Computed values

* ZnSr (001) (space group Pnma, no. 62), 9.3 Å film: r2SCAN+D3(BJ)-ATM D(E) averaged from about 0.2 eV below to about 0.2 eV above EF 0.841 states/eV per atom
* Zr₄SiC₂ (space group P2₁/m, no. 11): r2SCAN a-axis lattice constant 3.443 Å, cell parameter along the b axis 11.71 Å, c lattice constant 5.880 Å
* Sn2Si3 (space group I-4m2): r2SCAN+rVV10 ΔEf 0.2 eV per atom
* WIn₃O₃F₃ (space group R3, no. 146): PBEsol ΔEf -1.8 eV per atom
* ordered Sn₀.₁Ge₀.₃Si₀.₆ (space group Imm2, no. 44), neutral vacancy on the Si sublattice (V_Si) (site 6 of 6), 30-atom cell: GFN1-xTB (tight binding) (remark: doubtful: a label or description may not fit the structure that was computed) theoretical HOMO-LUMO gap 0.000 eV
* SnPbSSe (10-10) (space group R-3m, no. 166), 6.0 Å film: HISS theoretical energy band gap 1.3 eV
* Ti3Pd2 (space group P4/mmm), (101) surface, 11.2 Å film: r2SCAN (remark: doubtful: it includes the strain energy of another functional's geometry) specific surface energy 2.0 J/m²
* Sc3Ru2Ir (space group P4/mmm): PBEsol D(E) averaged from about 0.4 eV below to about 0.4 eV above EF 0.689 states/eV per atom
* Sn₃Mg₆Ba₂ (space group P31m, no. 157), Mn-for-Mg substitution (Mn_Mg) (7-fold site), 1 in 18: MS2 D(E) averaged from about 0.4 eV below to about 0.4 eV above EF 0.357 states/eV per atom, spin polarisation near the Fermi level -0.85 %, net μ_spin per cell 3.984 μ_B, highest spin magnetic moment among all atomic sites 4.204 μ_B
* Mn₄ScLuC₄ (space group F222, no. 22): r2SCAN+rVV10 D(E) averaged from about 0.4 eV below to about 0.4 eV above EF 0.667 states/eV per atom
* Zr4InC2S (space group P-6m2): SevenNet-0 (machine-learned potential) mean atomic volume 17 Å³ per atom
* AuK₅P₂ (space group R-3m, no. 166): PET-OMat-S (machine-learned potential) lowest Γ-point phonon frequency excluding acoustic modes (imaginary reported as negative) 45.46 1/cm